Calculated properties

crystal, space group, system, method, remark, ω_max(Γ) [cm^-1]
Ca2LaNbO6, C2/m, -, DFT (PBEsol), without LO-TO splitting, 743
Sr6Ca2N4Se, R3m, (0001)-plane biaxial strain: +0.8%, HSE06 hybrid DFT, without LO-TO splitting, 436
AgCuS, P6_3/mmc, -, PET-OMat-S (machine-learned potential), without LO-TO splitting, 235
ordered Mg0.2Cd0.8Te, I-4m2, -, DFT (PBEsol), without LO-TO splitting, 266